Simulation summary

Zn2GaBiO6 (R3) was studied in HSE06 hybrid DFT, where its computed smallest direct gap equals 1.975 eV.

Within PET-MAD-S 1.6 (machine-learned potential), CaZnBiSb (I4/mmm) is found to have a volume of 27.0 Å³/atom.

Within PBEsol+SOC, double perovskite Ba₂MoNiO₆ (remark: not the ground state) is found to have a net moment of 0.20 μB/atom.

FeNi3Cu4 (I4/mmm) (at 15 GPa) was studied in GGA-PBEsol, where its net moment equals 0.45 μB/atom.

Within HSE06 hybrid DFT, triclinic Cd2 Pb1 Se4 Zn1 (P1, triclinic) (P1 ordering, 58% unlike pairs) is found to have a volume of 28.2 Å³/atom.

cubic Ag1 F6 Ti1 (Fm3̄m, cubic) was studied in rSCAN, where its density of states within about 0.2 eV of the Fermi level equals 0.673 states/eV per atom.

Within PET-OMat-S (machine-learned potential), NbMnPt4Al2 (P4/mmm) (remark: not the ground state) is found to have a volume of 15.2 Å³/atom.

orthorhombic Cd6 Mg1 S6 Se2 Zn1 (Fmm2, orthorhombic) (biaxially strained by +3.6% in the (010) plane) was studied in AK13, where its hole mass (harmonic mean over directions) equals 0.712 m_e.